First-principles data

crystal  symmetry  case  theory  result
trigonal Ta2Nb2CN  P3m1, #156  ε_biax = -1% in the (0001) plane  PBEsol  calculated band gap 0.00 eV
trigonal TiMo3S5Te3  P3m1, #156  -  r²SCAN+D3(BJ)  volume 20.7 Å³ per atom
cubic Hf4C3N  Pm-3m, #221  -  rev-vdW-DF2  density of states within about 0.2 eV of the Fermi level 0.176 states/eV per atom
trigonal YPd2As2  P-3m1, #164  at the lattice parameters of YCu2As2  PBEsol+DMFT  largest lasting moment of a d shell in the paramagnet 0.032 μB; largest instantaneous moment of a d shell 0.802 μB; mass enhancement of the quasiparticles 1.026